Calculated properties

Compound & Space group & lab value & Method & Remark & Result \\
\hline
BaV3O8 & P-1 & - & DFT-HSE06 & - & sizes of the largest moments within atomic spheres (V) 0.78 μB \\
triclinic FeCuFrF6 & P1 & - & DFT-HSE06 & - & sizes of the largest moments within atomic spheres (Fe) 4.10 μB; sizes of the largest moments within atomic spheres (Cu) 0.83 μB; sizes of the largest moments within atomic spheres (F) 0.12 μB \\
LaYFe10 & Pmmm & - & DFT-r2SCAN & - & formation energy 0.07 eV per atom \\
orthorhombic NbTi3 & Amm2 & - & DFT-r2SCAN & - & nearest neighbours (Ti–Ti) 2.78 Å; nearest neighbours (Ti–Nb) 2.80 Å \\
Mn2Ga2Si & P-3m1 & - & DFT-r2SCAN & - & plasma frequency 4.44 eV; rms Fermi velocity 5.15 ×10⁵ m/s; resistivity times mean free path 13.9 ×10⁻¹⁶ Ω m²; lowest plasma frequency 3.52 eV; highest plasma frequency 4.83 eV; resistivity times mean free path along best axis 11.8 ×10⁻¹⁶ Ω m² \\
γ-SeO2 & Pmc21 & SeO2 (P42/mbc): refractive index = 1.76 (at 589 nm, in the basal plane), refractive index = 1.76 (at 589 nm) & r2SCAN+rVV10 shifted to the HSE06 gap & - & refractive index at 589 nm (along a) 2.14; refractive index at 589 nm (along b) 2.11; refractive index at 589 nm (along c) 1.93 \\
tetragonal Co5HfY4 & P4/mmm & - & DFT-r2SCAN & - & plasma frequency 2.75 eV; rms Fermi velocity 3.59 ×10⁵ m/s; resistivity times mean free path 24.9 ×10⁻¹⁶ Ω m²; lowest plasma frequency 1.83 eV; highest plasma frequency 3.11 eV; resistivity times mean free path along best axis 19.5 ×10⁻¹⁶ Ω m² \\
C9H13FN6O3 & P-1 & - & r2SCAN+rVV10 shifted to the HSE06 gap & - & onset of direct absorption at 1 per μm 4.28 eV; calculated onset above band gap 0.23 eV; onset of direct absorption at 10 per μm 4.48 eV; direct absorption at 589 nm 0.00 per μm; efficiency of an ideal solar cell 0.5 μm thick by direct absorption 0.0 % \\
monoclinic V3BiSr3O12 & C2/m & - & r2SCAN shifted to the HSE06 gap & - & onset of direct absorption at 1 per μm 4.46 eV; calculated onset above band gap 0.08 eV; onset of direct absorption at 10 per μm 4.56 eV; direct absorption at 589 nm 0.00 per μm; efficiency of an ideal solar cell 0.5 μm thick by direct absorption 0.0 % \\
monoclinic Rb3CsP2O7 & C2/m & - & DFT-r2SCAN & - & electron effective mass 0.45 electron masses \\
monoclinic lithium hexahydroxostannate & P21/c & - & DFT-r2SCAN & - & mean Bader charge (Li) 0.90 e; mean Bader charge (Sn) 2.61 e; mean Bader charge (O) -1.34 e; mean Bader charge (H) 0.61 e \\
orthorhombic FeGd3O6 & Cmc21 & - & r2SCAN+U & - & elastic constant (C44) 52.4 GPa; elastic constant (C55) 47.1 GPa; elastic constant (C66) 47.1 GPa \\
Tb3MnB7 & Cmcm & - & DFT-r2SCAN & - & formation energy -0.62 eV per atom \\
La2Zn3Ga5 & P-4m2 & - & DFT-r2SCAN & - & reflectance (450 nm) 60 %; reflectance (550 nm) 62 %; reflectance (633 nm) 62 %; reflectance (650 nm) 62 % \\
monoclinic calcium tetrafluoroborate & C2/m & - & DFT-r2SCAN & - & elastic constant (C11) 45.1 GPa; elastic constant (C12) 14.4 GPa; elastic constant (C13) 3.3 GPa; elastic constant (C22) 67.1 GPa; elastic constant (C23) 9.0 GPa; elastic constant (C33) 6.1 GPa \\
Ba2Pt3AgGe4 & P-4m2 & - & DFT-r2SCAN & - & colour CIELAB (L*) 78; colour CIELAB (a*) 5; colour CIELAB (b*) 8; colour CIELAB (C*) 9 \\
orthorhombic Cr2NbB4 & Immm & - & DFT-r2SCAN & - & unscreened plasma energy of free electrons 3.59 eV; lowest plasmon 23.04 eV; sunlight absorbed by an opaque piece 43 %; daylight through a 10 nm film 23 %; mean interband ε2 from 800 to 2500 nm 42 \\
monoclinic Ga2Co2La2N & C2/m & - & DFT-r2SCAN & - & mean Bader charge (La) 1.51 e; mean Bader charge (Co) -0.18 e; mean Bader charge (Ga) -0.59 e; mean Bader charge (N) -1.50 e \\
trigonal InMnMoC & P-3m1 & - & DFT-r2SCAN & - & magnetic moment 0.60 μB per atom \\
tetragonal PdTiBaAs2 & I-4m2 & - & DFT-r2SCAN & - & mean Bader basin volume (Ba) 27.2 Å³; mean Bader basin volume (Ti) 11.2 Å³; mean Bader basin volume (Pd) 21.2 Å³; mean Bader basin volume (As) 27.8 Å³ \\
tetragonal La2CaSi2 & P4/mbm & - & DFT-r2SCAN & - & interband ε2 (3 eV) 12; interband ε2 (5 eV) 7.3 \\
LiSc2Mg5 & I4/mmm & - & DFT-r2SCAN & - & field gradient Vzz (Li) 0.03 ×10²¹ V/m²; field gradient Vzz (Sc) -0.94 ×10²¹ V/m²; field gradient's asymmetry (Sc) 0.00; quadrupole coupling size (Sc) 4.99 MHz; highest NQR line (Sc) 1.07 MHz \\
orthorhombic IrLaCa2 & Cmcm & - & r2SCAN+rVV10 & metallic, and in good metals electrons carry most of the heat & bulk over shear modulus 1.77; longitudinal sound speed 3.16 km/s; transverse sound speed 1.79 km/s; mean sound speed 1.99 km/s; Debye temperature 189 K; minimum lattice thermal conductivity 0.38 W/(m K) \\
trigonal AgCu2Pt3 & P-3m1 & - & DFT-r2SCAN & - & mean Bader basin volume (Pt) 16.7 Å³; mean Bader basin volume (Cu) 10.9 Å³; mean Bader basin volume (Ag) 14.6 Å³ \\
monoclinic IrSbBr6 & C2 & - & DFT-HSE06 & - & calculated band gap 2.23 eV \\
tetragonal Bi2Sc4N & I4/mmm & - & DFT-r2SCAN & - & colour CIELAB (L*) 62; colour CIELAB (a*) 2; colour CIELAB (b*) -6; colour CIELAB (C*) 6 \\
β-BaHfP2O8 & - & - & DFT-r2SCAN & - & quadrupole coupling size (Hf) 761 MHz; highest NQR line (Hf) 163 MHz; field gradient Vzz (P) -3.48 ×10²¹ V/m²; field gradient's asymmetry (P) 0.00 \\
hexagonal Bi5ZrY3 & P63/mcm & - & r2SCAN+rVV10 & - & wavelength (dip in reflectance) 390 nm; reflectance (dip in reflectance) 48 % \\
triclinic C3H10Cl2N2O4 & P-1 & - & r2SCAN+rVV10 & - & bulk over shear modulus 2.17; longitudinal sound speed 3.97 km/s; transverse sound speed 2.12 km/s; mean sound speed 2.37 km/s; Debye temperature 335 K; minimum lattice thermal conductivity 1.0 W/(m K) \\
Y3BiP2 & P-3m1 & - & r2SCAN+rVV10 & - & formation energy -1.60 eV per atom \\
monoclinic Ag2SiS3 & P21/c & - & DFT-r2SCAN & - & electrons per atom (filled shells, Ag 4d) 9.9; band centre from the valence band top (filled shells, Ag 4d) -3.11 eV; electrons per atom (filled shells, Si 3p) 2.2; electrons per atom (filled shells, S 3p) 4.7; band centre from the valence band top (filled shells, S 3p) -3.20 eV \\
monoclinic HfCr2K3Se6 & C2/m & - & r2SCAN+rVV10 & - & states at Fermi level with spin-orbit coupling 0.48 per eV per atom \\